crystal; symmetry; theory; result
hexagonal Hf6 Ni1 Sb2; P6̄2m; r2SCAN; "V_zz at the Ni nucleus 5.36 ×10²¹ V/m²; EFG asymmetry parameter η at the Ni site 0.00; Ni quadrupolar coupling constant C_Q (absolute value) 21.0 MHz; highest Ni NQR frequency 10.5 MHz; V_zz at the Sb nucleus -1.20 ×10²¹ V/m²; EFG asymmetry parameter η at the Sb site 0.00"
monoclinic Hf1 S6 Zr3; C2/m; r2SCAN; "V_zz at the Hf nucleus 7.27 ×10²¹ V/m²; EFG asymmetry parameter η at the Hf site 0.71; Hf quadrupolar coupling constant C_Q (absolute value) 593 MHz; highest Hf NQR frequency 120 MHz"
tetragonal Ag4 Cu1 F5; I4/m; r2SCAN; "V_zz at the Ag nucleus 4.41 ×10²¹ V/m²; EFG asymmetry parameter η at the Ag site 0.73; V_zz at the Cu nucleus 25.1 ×10²¹ V/m²; EFG asymmetry parameter η at the Cu site 0.01; Cu quadrupolar coupling constant C_Q (absolute value) 133 MHz; highest Cu NQR frequency 66.7 MHz"
triclinic C₁₄H₁₅N₃OS₂; P1̄; r²SCAN+rVV10; "V_zz at the O nucleus -14.6 ×10²¹ V/m²; EFG asymmetry parameter η at the O site 0.24; O quadrupolar coupling constant C_Q (absolute value) 9.04 MHz; highest O NQR frequency 2.68 MHz"
Hf4VZn3; P4/mmm; r2SCAN; "V_zz at the V nucleus 2.65 ×10²¹ V/m²; EFG asymmetry parameter η at the V site 0.00; V quadrupolar coupling constant C_Q (absolute value) 3.33 MHz; highest V NQR frequency 0.714 MHz"
hexagonal copper(I) bromide; P6₃/mmc; r2SCAN; "V_zz at the Cu nucleus 8.46 ×10²¹ V/m²; EFG asymmetry parameter η at the Cu site 0.00; Cu quadrupolar coupling constant C_Q (absolute value) 45.0 MHz; highest Cu NQR frequency 22.5 MHz; V_zz at the Br nucleus -26.2 ×10²¹ V/m²; EFG asymmetry parameter η at the Br site 0.00"
tetragonal Al1 Ge2 Sc1; I4/mmm; r2SCAN; "V_zz at the Sc nucleus 0.19 ×10²¹ V/m²; EFG asymmetry parameter η at the Sc site 0.00; Sc quadrupolar coupling constant C_Q (absolute value) 1.03 MHz; highest Sc NQR frequency 0.221 MHz; V_zz at the Al nucleus -0.14 ×10²¹ V/m²; EFG asymmetry parameter η at the Al site 0.00"
monoclinic As1 Co1 La1 O6; C2; r²SCAN+U; "V_zz at the La nucleus -16.7 ×10²¹ V/m²; EFG asymmetry parameter η at the La site 0.07; La quadrupolar coupling constant C_Q (absolute value) 83.0 MHz; highest La NQR frequency 17.8 MHz; V_zz at the Co nucleus -15.0 ×10²¹ V/m²; EFG asymmetry parameter η at the Co site 0.35"
orthorhombic Ga9 La11 Rh4; Cmmm; r2SCAN; "V_zz at the Rh nucleus 16.1 ×10²¹ V/m²; EFG asymmetry parameter η at the Rh site 0.66"
hexagonal In1 Se2 Ta1; P6̄m2; r2SCAN; "V_zz at the In nucleus 5.53 ×10²¹ V/m²; EFG asymmetry parameter η at the In site 0.00; In quadrupolar coupling constant C_Q (absolute value) 103 MHz; highest In NQR frequency 17.2 MHz; V_zz at the Ta nucleus -12.0 ×10²¹ V/m²; EFG asymmetry parameter η at the Ta site 0.00"
orthorhombic La3 Ni2 O8 Ra1; Amm2; r²SCAN+U; "V_zz at the Ra nucleus -0.65 ×10²¹ V/m²; EFG asymmetry parameter η at the Ra site 0.49"
tetragonal In4 La3 Si1; I4/mcm; r2SCAN; "V_zz at the In nucleus 6.15 ×10²¹ V/m²; EFG asymmetry parameter η at the In site 0.60; In quadrupolar coupling constant C_Q (absolute value) 115 MHz; highest In NQR frequency 18.6 MHz; V_zz at the Si nucleus 0.29 ×10²¹ V/m²; EFG asymmetry parameter η at the Si site 0.00"
tetragonal In1 Pt2 Sc2; P4/mbm; r2SCAN; "V_zz at the Sc nucleus 3.73 ×10²¹ V/m²; EFG asymmetry parameter η at the Sc site 0.11; Sc quadrupolar coupling constant C_Q (absolute value) 19.9 MHz; highest Sc NQR frequency 4.25 MHz; V_zz at the In nucleus 10.7 ×10²¹ V/m²; EFG asymmetry parameter η at the In site 0.00"
Sc3AlO; Pm-3m; r2SCAN; "V_zz at the Sc nucleus -2.26 ×10²¹ V/m²; EFG asymmetry parameter η at the Sc site 0.00; Sc quadrupolar coupling constant C_Q (absolute value) 12.0 MHz; highest Sc NQR frequency 2.58 MHz; V_zz at the Al nucleus 0.00 ×10²¹ V/m²; V_zz at the O nucleus 0.00 ×10²¹ V/m²"
orthorhombic Ag1 Se2; Pnnm; r2SCAN; "V_zz at the Ag nucleus -1.35 ×10²¹ V/m²; EFG asymmetry parameter η at the Ag site 0.60; V_zz at the Se nucleus 38.8 ×10²¹ V/m²; EFG asymmetry parameter η at the Se site 0.16"
tetragonal Pd2 Ta3; I4/mmm; r2SCAN; "V_zz at the Pd nucleus -8.67 ×10²¹ V/m²; EFG asymmetry parameter η at the Pd site 0.00; Pd quadrupolar coupling constant C_Q (absolute value) 138 MHz; highest Pd NQR frequency 41.5 MHz"